Compound, System, Theory, Remark, Result
"N-substituted NbSi2(10-12) (Si-terminated, one Si → N, site depth 1.9 Å)", relaxed N position: off-site, RPBE on rescaled rev-vdW-DF2 geometries, the same calculation in rev-vdW-DF2 missed its lab check on pure metals, E_form(N_Si) with respect to NH3(g) − 3/2 H2(g) and solid Si 2.44 eV; energy of the impurity at this site relative to the same kind of site 4.1 Å deep (negative means more stable here) -1.02 eV
"N_Ni in NiSi(010) (Ni/Si-terminated, site depth 5.0 Å)", "lattice parameters b < a < c, N moves off the lattice site on relaxation", BEEF-vdW on rescaled rev-vdW-DF2 geometries, the same calculation in rev-vdW-DF2 missed its lab check on pure metals, "substitution energy ΔE_sub (N source: NH3 gas minus 3/2 H2, Ni sink: bulk ferromagnetic Ni) 3.00 eV"
Co(0001) (FM state) with Br on one Co site 4.0 Å deep, -, RPBE on rescaled rev-vdW-DF2 geometries, the same calculation in rev-vdW-DF2 missed its lab check on pure metals, "energy to replace cobalt with bromine, using ferromagnetic solid cobalt and gas-phase HBr minus ½ H2 as reservoirs 3.65 eV"
Ru substituting for one Si atom at a depth of 2.3 Å in Mo/Si-terminated tetragonal MoSi2(110), -, rev-vdW-DF2, this method missed its lab check on pure metals, substitutional energy of Ru at the Si site (μ_Ru and μ_Si from the pure solids) 2.33 eV; energy of the impurity at this site relative to the same kind of site 4.5 Å deep (negative means more stable here) -0.79 eV
one platinum atom incorporated on the tantalum sublattice of TaSi2 at 4.2 Å below the silicon-terminated (10-12) face, -, r²SCAN+rVV10 on rescaled rev-vdW-DF2 geometries, the same calculation in rev-vdW-DF2 missed its lab check on pure metals, substitutional energy of Pt at the Ta site (μ_Pt and μ_Ta from the pure solids) 1.83 eV
substitutional C at a top-layer Co site of the Co/Si-terminated CoSi2(110) surface, -, rev-vdW-DF2, this method missed its lab check on pure metals, substitution energy with C referenced to gas-phase CH4 minus 2 H2 and Co to ferromagnetic bulk Co 3.07 eV; energy of the impurity at this site relative to the same kind of site 3.8 Å deep (negative means more stable here) -1.07 eV
Si in place of one Rh atom 1.2 Å below the Rh(110) surface, -, RPBE on rescaled rev-vdW-DF2 geometries, the same calculation in rev-vdW-DF2 missed its lab check on pure metals, substitutional energy of Si at the Rh site (μ_Si and μ_Rh from the pure solids) -1.72 eV; energy of the impurity at this site relative to the same kind of site 5.2 Å deep (negative means more stable here) -0.38 eV
Ru(10-10) with one top-layer Ru atom replaced by O, relaxed O position: off-site, r²SCAN+rVV10 on rescaled rev-vdW-DF2 geometries, "the same calculation in rev-vdW-DF2 missed its lab check on pure metals; metastable, as the impurity lies lower away from the site", formation energy of substitutional O on the Ru site relative to H2O(g) − H2(g) and Ru(s) 0.79 eV; energy of the impurity at this site relative to the same kind of site 4.6 Å deep (negative means more stable here) -3.01 eV
P substituting for one Mo atom in the outermost plane of stepped Mo(321), -, r²SCAN+rVV10 on rescaled rev-vdW-DF2 geometries, the same calculation in rev-vdW-DF2 missed its lab check on pure metals, E_form(P_Mo) with respect to PH3(g) − 3/2 H2(g) and solid Mo -2.95 eV; energy of the impurity at this site relative to the same kind of site 4.0 Å deep (negative means more stable here) -3.04 eV
Ag in place of one Cu atom 2.5 Å below the Cu(110) surface, -, RPBE on rescaled rev-vdW-DF2 geometries, the same calculation in rev-vdW-DF2 missed its lab check on pure metals, substitutional energy of Ag at the Cu site (μ_Ag and μ_Cu from the pure solids) 0.45 eV; energy of the impurity at this site relative to the same kind of site 3.7 Å deep (negative means more stable here) 0.03 eV
Si-terminated tetragonal WSi2(112) surface with one Si atom at 4.4 Å depth replaced by As, -, rev-vdW-DF2, this method missed its lab check on pure metals, E_form(As_Si) with respect to AsH3(g) − 3/2 H2(g) and solid Si -0.10 eV
Cl in place of one Al atom 2.1 Å below the Al/Co-terminated CoAl(110) surface, -, r²SCAN+rVV10 on rescaled rev-vdW-DF2 geometries, the same calculation in rev-vdW-DF2 missed its lab check on pure metals; the slab may have a lower magnetic state, "substitution energy ΔE_sub (Cl source: HCl gas minus 0.5 H2, Al sink: solid Al) 5.10 eV; energy of the impurity at this site relative to the same kind of site 4.1 Å deep (negative means more stable here) -1.04 eV"
Si/Ti-terminated (131) surface of C54-type TiSi2 containing one I-on-Ti point defect 2.8 Å deep, "iodine atom shifts off its nominal site on relaxing, crystal axes a < b < c", RPBE on rescaled rev-vdW-DF2 geometries, "the same calculation in rev-vdW-DF2 missed its lab check on pure metals; a host atom moved far off its site; metastable, as a structure with a displaced host atom lies over 1 eV lower", "substitution energy ΔE_sub (I source: HI gas minus 0.5 H2, Ti sink: solid Ti) 6.21 eV"